First-principles data

Compound; Space group; System; Method; Remark; Surface energy [J/m²]; measured
yttrium(III) oxide(0001); R-3c; slab thickness = 12.7 Å; SevenNet-l3i5 (machine-learned potential); -; 1.3; Y2O3 (cubic, Ia-3): mean surface energy = 1.66 J/m² (surface enthalpy)
WC-type niobium mononitride(11-20); -; slab thickness = 10.3 Å; LDA; doubtful: it includes the strain energy of another functional's geometry; 3.3; -
SrPtAs(11-20); P6_3/mmc; slab thickness = 8.4 Å; PET-OMAD-S (machine-learned potential); -; 1.0; -
BaCuP(11-20); P6_3/mmc; slab thickness = 4.2 Å; PW91; doubtful: it includes the strain energy of another functional's geometry; 0.7; -
Te5Se(100); P2; slab thickness = 17.4 Å; PBEsol+D3(BJ); doubtful: it includes the strain energy of another functional's geometry; 0.9; -
LaY3P4(100); I4/mmm; slab thickness = 5.8 Å; PBE; -; 0.6; -
Ti2PtPdSi2(100); Pmn2_1; slab thickness = 7.6 Å; PBEsol; doubtful: it includes the strain energy of another functional's geometry; 2.6; -
Ge2SeTe(010); Cm; slab thickness = 8.1 Å; PBEsol; -; 0.3; -
In2AlPAs2; Cm; (010) surface, 6.3 Å film; PET-MAD-S 1.6 (machine-learned potential); -; 0.7; -
MnSe2; Pa-3; (001) surface, 8.7 Å film; PBEsol; not the ground state; 0.7; -
rock-salt magnesia(001); -; slab thickness = 6.3 Å; rigid-ion Morse (force field); -; 1.1; surface energy = 1.2 J/m² ((001) face, extrapolated to 0 K, cleavage or contact angle)
hcp lutetium(0001); -; slab thickness = 16.4 Å; r2SCAN; doubtful: it includes the strain energy of another functional's geometry; 1.3; -